Calculated properties

crystal; symmetry; method; density of electronic states at ε_F [per eV per atom]
GdAu; Pm-3m; r2SCAN meta-GGA; 0.53
orthorhombic Sr3Ga11; Immm; r2SCAN meta-GGA; 0.33
tetragonal Ba2Ag3AuZn4; P-4m2; r2SCAN meta-GGA; 0.42
orthorhombic Mg6PtSn2; Immm; r2SCAN meta-GGA; 0.42
orthorhombic ScHfIr4Si2; Amm2; r2SCAN meta-GGA; 0.54
AgBi3; Imm2; r2SCAN+rVV10; 0.43
orthorhombic Nb2CoRh5; Amm2; r2SCAN meta-GGA; 0.55
tetragonal Au2InGaTe4; I-4; r2SCAN+rVV10; 0.003
tetragonal Sc2TiAlN; P4/mmm; r2SCAN meta-GGA; 0.50
monoclinic Pd8As2Se; C2/m; r2SCAN meta-GGA; 0.53
hexagonal MgHf2Zn6; P6/mmm; r2SCAN meta-GGA; 0.34
VIr; Cmmm; r2SCAN meta-GGA; 0.55
orthorhombic SrAg5Ga2; Immm; r2SCAN meta-GGA; 0.39
triclinic Pd2CuZn9; P-1; r2SCAN meta-GGA; 0.26
orthorhombic La2YGa; Cmcm; r2SCAN meta-GGA; 0.93
tetragonal TbIr4B4; P42/n; r2SCAN meta-GGA; 0.24
orthorhombic In6SnBi2; Amm2; r2SCAN+rVV10; 0.41
monoclinic La4InGe; P21/m; r2SCAN meta-GGA; 0.62
tetragonal CrNi2Pt; I-4m2; r2SCAN meta-GGA; 0.96
cubic ZrCoPdAl; F-43m; r2SCAN meta-GGA; 0.35
triclinic Au10Ga2Bi; P-1; r2SCAN meta-GGA; 0.31
cubic Ti6PtAu; Pm-3; r2SCAN meta-GGA; 0.74
Ca2LaNi; Amm2; r2SCAN meta-GGA; 0.78
cubic VFeBeGa; F-43m; r2SCAN meta-GGA; 0.098